First-principles data

Q: What does optB88-vdW//rev-vdW-DF2 give for the elementary step CCCHCHCC* + * → CCHCHCC* + C* on Mo(111) (remark: not checked against measurements)?
A: The reaction energy (each species adsorbed separately) is 0.61 eV.

Q: What does r2SCAN+rVV10//rev-vdW-DF2 give for the dissociation of adsorbed C$_{2}$H$_{5}$ into adsorbed C$_{2}$H$_{4}$ and H on W(110) (remark: not checked against measurements)?
A: The reaction energy (each species adsorbed separately) is -0.79 eV.

Q: What does RPBE//rev-vdW-DF2 give for the dissociation step *Ti(NH$_{2}$)F$_{3}$ → *TiF$_{3}$ + *NH$_{2}$ on the (100) facet of TiN terminated by both N and Ti (remark: this method puts whole depositions too far uphill)?
A: The reaction energy (each species adsorbed separately) is 1.55 eV.

Task: estimate the rev-vdW-DF2//r2SCAN+rVV10 result for the reaction Ru(C6H6)(chd) → Ru(C6H6)* + chd (Ru(C6H6)(chd) = (benzene)(1,3-cyclohexadiene)ruthenium) at a full inhibitor layer of (dimethylamino)trimethylsilane (bound by SiMe3(NMe2) + H* → SiC3H9* + C2H7N; 2.8 per nm²), less one molecule per cell, on non-crystalline SiO$_{2}$ with 4.1 surface OH groups per square nanometer (1.45 nm² surface unit cell) (remark: not checked against measurements; one patch of a glass that a learned potential made; the slab has a lower form).
Answer: reaction energy (from the separated reactants to the separated products) 3.14 eV

Task: estimate the optB88-vdW//r2SCAN+rVV10 result for the reaction Ru(PhEt)(Et-chd) → Ru(PhEt)* + Et-chd* (Ru(PhEt)(Et-chd) = (1-ethyl-1,4-cyclohexadiene)(ethylbenzene)ruthenium) at a full inhibitor layer of aniline (bound by aniline → C6H6N* + ½ H2; 1.9 per nm²) on bare (0001) face of ruthenium (1.57 nm² surface unit cell) (remark: not checked against measurements; a spectator ligand has slipped on or left its metal; its electronic state is in doubt; the inhibitors move aside, over an unknown barrier).
Answer: reaction energy (from the separated reactants to the adsorbed products) -0.52 eV

Task: estimate the r2SCAN+rVV10 result for the reaction Si-OH + HCl → Si-Cl + H2O of one molecule with one Si-OH bond in OH-containing amorphous SiO$_{2}$ (OH/Si molar ratio 1/6, cell composition Si$_{36}$O$_{75}$H$_{6}$) (one 1.62 Å bond screened for low product energy, nearest neighbours 4 O for the attacked Si and 1 H plus 1 Si for the leaving O, whose bond angle is 124°) (remark: this method missed its lab check on reaction energies; the glass is a bond-switching model).
Answer: reaction energy (from the free gas and the empty glass, with the by-product removed to the gas, negative if favourable) 0.14 eV

Task: estimate the r2SCAN+rVV10//rev-vdW-DF2 result for the reaction SiCl2OH* → SiCl2* + OH* on Mo/Si-terminated tetragonal MoSi2(110) (remark: not checked against measurements).
Answer: reaction energy (each species adsorbed separately) 0.49 eV

Q: What does r2SCAN+rVV10 give for the reaction PH3 → PH2* + H* (opening one of the surface's Si-Si bonds) on Si(110), with one H on each top Si atom (1.25 nm² cell) (remark: not checked against measurements)?
A: The reaction energy (from the separated reactants to the adsorbed products) is 0.24 eV.

Q: What does rev-vdW-DF2 give for the dissociation of adsorbed CH$_{2}$CHCCH$_{2}$ into adsorbed CH$_{2}$CHCCH and H on Rh(211) (remark: not checked against measurements)?
A: The reaction energy (each species adsorbed separately) is -0.50 eV.

Q: What does RPBE//rev-vdW-DF2 give for the reaction Ir(acac)2* + O* → Ir(CH3C(O)CC(CH3)O)(acac)* + OH* on Ir(211) (acac: acetylacetonate) (remark: this method puts whole depositions too far uphill)?
A: The reaction energy (each species adsorbed separately) is -0.42 eV.

Q: What does rev-vdW-DF2 give for the elementary step SiH$_{2}$* → SiH* + H* at the Ni/Si-terminated (111) surface of NiSi (remark: not checked against measurements)?
A: The reaction energy (each species adsorbed separately) is -0.92 eV.

Q: What does optB88-vdW//rev-vdW-DF2 give for the reaction SiHCl* → SiCl* + H* on Si-terminated MnP-type RhSi(011) (axes b < a < c) (remark: not checked against measurements)?
A: The reaction energy (each species adsorbed separately) is 0.06 eV.